DFT results

The (101) surface of Nb2Cu [I4/mcm] (9.5 Å film) was studied in HSE, where its calculated energy gap equals 0.00 eV.
RuZn3Zr2 [R-3m] was studied in r²SCAN, where its a-axis length equals 5.126 angstrom and its cell parameter along the c axis equals 12.87 angstrom.